DFT results

Calculations on an arsenic-for-chromium substitution (AsCr) in L12 CrPt3 (space group Pm-3m, cubic) (sublattice concentration 1/8) with BEEF-vdW (remark: doubtful: it includes the strain energy of another functional's geometry) yield a substitution energy E_sub of 1.0 eV.
With GGA-PBEsol, we obtain for a rubidium-for-barium substitution (RbBa) (6-fold site) in β-Ba2TiO4 (sublattice concentration 1/8) a net spin magnetic moment per cell of 1 Bohr magnetons and a largest single-site spin moment (m_max) of 0.376 Bohr magnetons.
With r²SCAN, we obtain for PdNi4In (space group F-43m, cubic) an E_form of -0.1 eV/atom.
Calculations on a rhenium-for-molybdenum substitution (Re(Mo)) in VMoC (space group P3m1, trigonal) (11.1% Re substitution) with HSE06 yield a density of states N(E) averaged over approximately E_F ± 0.4 eV of 0.385 states/eV per atom.
Calculations on a tungsten-for-cadmium substitution (WCd) in chalcopyrite CdSnAs2 (sublattice concentration 1/8) with GGA-PBEsol yield a substitution energy E_sub of 2.7 eV.
With GGA-PBEsol, we obtain for Ti2Rh (space group I4/mmm, tetragonal) a density of states N(E) averaged over approximately E_F ± 0.4 eV of 0.628 states/eV per atom.
Calculations on the neutral ruthenium vacancy (VRu) in ScZrRuAg (space group P4mm, tetragonal) (pure-element reservoirs, 32-atom supercell) with r²SCAN-L (remark: doubtful: it includes the strain energy of another functional's geometry) yield an E_f of 2.0 eV.
Calculations on the (110) surface plane of Ba3In2As4 (space group C2/m, monoclinic) (d_slab = 12.5 Å) with GGA-PBEsol yield a surface energy γ of 0.5 J m⁻².